{"compound": "adsorbed Ru6 cluster on an α-cristobalite SiO2(101) slab with areal densities of 2.4 nm⁻² for OSi(CH3)3 and 2.4 nm⁻² for OH", "system": "lowest-energy geometry found, no chemical reaction with the support", "method": "r²SCAN+rVV10", "remark": "this method missed its lab check; may include a change of the surface itself; an atom lies within the surface", "energy per metal atom referenced to the bulk phase of the metal [eV]": 3.07, "binding energy per atom relative to free atoms (positive = bound) [eV]": 3.60}
{"compound": "homogeneous gas reaction in which InCl3 and BBr3 swap ligands to yield InBrCl2 and BBr2Cl", "method": "transition-state theory with Eckart tunneling on PBE0-D3(BJ)//ωB97X-D3(BJ)", "remark": "not checked against measurements; overstated, as the saddle lies below the reactants", "log10 k_HPL at 100 °C (k in cm³/molecule/s)": -11.8, "log10 k_HPL at 200 °C (k in cm³/molecule/s)": -12.4, "log10 k_HPL at 300 °C (k in cm³/molecule/s)": -12.8, "log10 k_HPL at 400 °C (k in cm³/molecule/s)": -13.1}
{"compound": "amorphous In-Ga oxide (In:Ga = 1:1)", "system": "O atom (bonded to 3 In and 1 Ga; 3.32 Å from the defect) at an O vacancy holding one H (charge -1; as H on metal; the missing O was bonded to 1 In and 2 Ga; nearest metals Ga at 1.7 Å, In at 2.0 Å, Ga at 3.0 Å, Ga at 3.5 Å and Ga at 3.5 Å)", "method": "r2SCAN meta-GGA", "remark": "such values missed their lab check; a learned potential made the glass; it may ionize in a larger cell; metals trap two of the electrons, and in HSE06 such forms are almost never as stable as charge +1; includes a lasting rearrangement of the glass", "¹⁷O quadrupole coupling constant (C_Q) [MHz]": 2.83, "electric field gradient asymmetry parameter": 0.29}
{"compound": "cubic aluminium arsenide", "space_group": "F-43m, #216", "system": "Al-site Fe in the core of the 30° Al-core Shockley partial, Burgers vector 1/6⟨112⟩, line along ⟨110⟩, glide plane (111), core structure: glide set, with its core atoms paired along the line, one defect per 16.1 Å of line", "method": "HSE06 on r²SCAN geometries", "remark": "the same calculation in r2SCAN missed its lab check in Si; includes the potential of a charged line, which depends on the cell", "defect–dislocation interaction energy at E_F = E_g/2 above the VBM, attraction counted as positive, charge +1 at the core and -1 in bulk [eV]": 0.56, "binding energy to the dislocation in charge state -1 (positive = attractive) [eV]": 0.12}
{"compound": "O vacancy near the interface of amorphous HfO2 on monolayer MoS2", "system": "molecular O2 reference state, Fermi level at E_v of the MoS2 monolayer, site bonded to 4 Hf lying 3.0 Å into amorphous HfO2 from interface 2", "method": "r²SCAN+rVV10", "remark": "one site in one model; a lower electronic state wasn't relaxed; not checked against measurements", "formation energy of the defect with charge q = 0 [eV]": 6.57}
{"compound": "a shorted capacitor of wurtzite Al0.67Sc0.33N (0001) on Pt(111) and under Hf-ended HfN(111)", "system": "8 cation planes thick, ordered alloy with zigzag chains of the rarer cation, fcc Pt and rock-salt HfN strained to fit the film, abrupt single-domain model, polarized away from the top interface", "method": "PBEsol on r²SCAN+rVV10 geometries", "remark": "the same calculation in HSE06 missed its lab check", "electron injection barrier at the electrode from which the polarization points away [eV]": 0.70, "electron injection barrier at the electrode to which the polarization points [eV]": 1.93, "Schottky barrier for holes Φ_Bp (P away from the contact) [eV]": 2.21, "p-type SBH (polarization into the interface) [eV]": 0.98}
{"compound": "amorphous In-Zn oxide (In:Zn = 2:1)", "system": "In atom (bonded to 5 O; 3.66 Å from the defect) at an O vacancy (charge 0; the missing O was bonded to 3 In and 1 Zn; nearest metals In at 1.6 Å, In at 2.1 Å, In at 2.4 Å, Zn at 2.7 Å and In at 3.7 Å)", "method": "HSE06 on r²SCAN geometries", "remark": "such values missed their lab check, which had only other elements; a learned potential made the glass; it may ionize in a larger cell", "C_Q (e²qQ/h) of ¹¹⁵In [MHz]": 209}
{"compound": "hexagonal tantalum mononitride", "space_group": "P-62m, #189", "system": "B bound to the Ta vacancy, ground-state Ta site, CN of B = 2 N, including the cost of creating the vacancy, B from α-rh. B, removed Ta to its elemental standard state", "method": "RPBE on rescaled r²SCAN geometries", "remark": "not checked against measurements", "heat of solution without zero-point correction [eV]": 3.71}